Calculations on the initial uptake of dicarbonyl(methylcyclopentadienyl)(nitrosyl)molybdenum after the inhibitor acetic acid (100 Pa; a full layer wherever it stays) on bare W(110) vs. amorphous Si3N4 (4.3 nm⁻² NH2, 4.3 nm⁻² NH) (precursor gas at 10 Pa) with transition-state theory on r2SCAN+rVV10 (no better than guessing on published processes) (remark: this method missed its lab check on sticking probabilities; first steps on ideal surfaces, not a film's selectivity; one patch of a glass that a learned potential made; the slab has a lower form; this approach missed its lab check on selectivity; uptake on Si3N4 may be too high; uptake on W(110) is rough) yield a log10 of the uptake rate on W(110) over that on Si3N4 (150 °C) of -4.2, a log10 of the uptake rate on W(110) over that on Si3N4 (250 °C) of -4.0 and a log10 of the uptake rate on W(110) over that on Si3N4 (350 °C) of -3.9.